{"compound": "amorphous In2O3 (a-In2O3)", "system": "In atom (bonded to 6 O; 2.48 Å from the defect) at an O vacancy holding one H (charge +1; as H on metal; the missing O was bonded to 4 In; nearest metals In at 2.0 Å, In at 2.4 Å, In at 2.5 Å, In at 2.6 Å and In at 3.4 Å)", "method": "DFT-r2SCAN", "remark": "not checked against measurements; a learned potential made the glass; without the cell's charged background, about 0.2 eV higher per unit of positive charge; with the core hole its sign may differ", "initial-state In 1s binding-energy shift (relative to its element's mean in the defect-free film) [eV]": 0.26, "initial-state In 1s binding-energy shift (relative to the same atom without the defect) [eV]": 0.47}
{"compound": "amorphous In-Ga-Zn-O (In:Ga:Zn = 3:1:2)", "system": "O atom (bonded to 2 In and 2 Zn; 3.15 Å from the defect) at an O vacancy holding two H (charge 0; as two H on metals; the missing O was bonded to 1 In and 2 Zn; nearest metals Zn at 2.0 Å, In at 2.0 Å, Zn at 2.3 Å, In at 3.2 Å and Ga at 3.5 Å)", "method": "HSE06 on r²SCAN geometries", "remark": "such values missed their lab check; a learned potential made the glass", "quadrupole coupling C_Q of ¹⁷O [MHz]": 2.71}
{"compound": "MoF5 adsorbed on C2H5-precovered Mo(110) with 3.6 C2H5 per nm²", "system": "supercell area of 1.12 nm²", "method": "RPBE//rev-vdW-DF2", "remark": "the same calculation in rev-vdW-DF2 missed its lab check on clean surfaces; it may split as it lands", "adsorption energy (negative if bound) [eV]": -2.34}
{"compound": "HCOOH* dissociation to HCOO* + H* on CH2CHCH2/Rh(111) with 3.0 CH2CHCH2 species/nm²", "system": "supercell area of 1.01 nm²", "method": "rev-vdW-DF2", "remark": "this method missed its lab check on clean surfaces' barriers", "activation barrier from the adsorbed reactant [eV]": 0.18, "reverse activation barrier from the separately adsorbed products [eV]": 0.98, "energy of the transition state less that on the clean surface, both relative to the gas [eV]": -0.10}
{"compound": "beta-Si3N4", "space_group": "P63/m", "system": "Ge on Si's site next to Hf on Si's site, charge -2, atom: Hf with 6 N at 1.92 to 2.71 Å, part of the defect", "method": "r²SCAN ΔSCF", "remark": "such values missed their lab check, which had only other elements; the frozen core may make Hf's shifts 10 to 20% too large", "core-level Hf 4f binding-energy shift (relative to Hf on Si's site at charge 0) [eV]": -1.13, "initial-state part of the Hf 4f shift (relative to Hf on Si's site at charge 0) [eV]": -1.00, "final-state (screening) part of the Hf 4f shift (relative to Hf on Si's site at charge 0) [eV]": -0.13}
{"compound": "the reaction Co(tmeda)Cl2* → Co(CH3N(CH3)CH2CHN(CH3)CH3)Cl2* + H* on Si-terminated CoSi2(111) precovered with 6.1 I per nm²", "system": "1.49 nm² cell, tmeda: tetramethylethylenediamine", "method": "RPBE//rev-vdW-DF2", "remark": "an adsorbed state may be short-lived; the barrier may be too high, as the path starts above the reactants' lowest state; the layer rearranges into a higher form than its reference, and a lower one may exist; the search may have missed a lower arrangement of the layer; the reactant is unbound in this method, so this means little", "activation barrier from the adsorbed reactant [eV]": 3.59}
{"compound": "perovskite SrZrO3 with 1 Zn for Zr and 2 La for Sr in 8 formula units", "system": "lowest arrangement found, stress-free, space group P1, pseudocubic axes a ≤ b ≤ c, single domain at 0 K and fixed strain", "method": "r²SCAN+rVV10 with PBEsol's Born charges and ε∞", "remark": "not checked against measurements; the cell is polar, so this may be a frozen ferroelectric's response", "permittivity between fields of ±1 MV/cm (along a)": 32.7, "polarization induced by 1 MV/cm (along a, in the stiffer sense) [μC/cm²]": 2.80, "energy density stored at 1 MV/cm (along a, in the stiffer sense) [J/cm³]": 1.39, "polarization induced by 1 MV/cm (along a, in the softer sense) [μC/cm²]": 2.81, "energy density stored at 1 MV/cm (along a, in the softer sense) [J/cm³]": 1.40}
{"compound": "non-crystalline In-Zn oxide of metal composition In:Zn = 1:5", "system": "In atom (bonded to 5 O; to 6 O without the defect; 2.42 Å from the defect) at an O vacancy (charge +2; the missing O was bonded to 2 In and 2 Zn; nearest metals In at 2.2 Å, Zn at 2.2 Å, In at 2.4 Å, Zn at 2.5 Å and Zn at 3.2 Å)", "method": "DFT-r2SCAN", "remark": "not checked against measurements; a learned potential made the glass; the structure isn't a minimum in HSE06; without the cell's charged background, about 0.2 eV higher per unit of positive charge; with the core hole its sign may differ", "initial-state In 1s binding-energy shift (relative to its element's mean in the defect-free film) [eV]": 0.28, "initial-state In 1s binding-energy shift (relative to the same atom without the defect) [eV]": 0.43}
{"compound": "AlAs (space group F-43m) doped with 6.8×10²⁰ cm⁻³ O occupying 3.12% of the As sublattice", "system": "regular array of uncharged dopant atoms, r2SCAN-optimized cell of the undoped host, site point group 3m, spin-orbit effects omitted", "method": "HSE06 on r²SCAN geometries", "remark": "not checked against measurements; one dopant per cell can't show mixed charge states", "number of free carriers per dopant in the host's bands": 0.00}
{"compound": "gas-phase dissociative ionization e⁻ + Ti(SiMe3)(OMe)3 → Ti(SiMe3)(OMe)2 + OCH3⁺ (rearranged) + 2 e⁻", "method": "PBE0-D3(BJ)//ωB97X-D3(BJ)", "remark": "not checked against measurements", "thermochemical threshold energy at 0 K [eV]": 11.68}
{"compound": "α-quartz SiO2(10-10) at 7.6 vicinal silanol groups/nm²", "system": "etch step (*O)SiF3 + HCl(g) → *OH + SiClF3(g) (HCl breaking the last Si-O back bond; once the site has reacted with 2 HF), cell area 1.31 nm²", "method": "HSE06-D3(BJ)//r²SCAN+rVV10 with a ωB97M-V cluster correction", "remark": "not checked against measurements", "adsorption energy before reaction (negative if bound) [eV]": -0.39, "reaction energy (from the separated reactants to the separated products) [eV]": 0.33, "reaction energy (from the separated reactants to the adsorbed products, before desorption) [eV]": 0.02, "desorption energy of the gaseous product [eV]": 0.31}
{"compound": "Al", "space_group": "Fm-3m", "system": "under a constant hydrostatic pressure of 8 GPa, in tension along [111], other stresses relaxed, stress and strain counted from the hydrostatic state", "method": "DFT-r2SCAN", "remark": "past the first instability in r2SCAN", "stiffness of the softest long-wavelength acoustic wave (at 17.5% tensile strain) [GPa]": 4.2}